Mo3WS5Se3 in P3m1, No. 156, neutral S-on-Se antisite (SSe) (site 2 of 3), cell size N_atoms = 36; PBE+D3(BJ); mean outward shift of the defect site's first shell of neighbours -0.031 Å; largest shift of a host atom 0.032 Å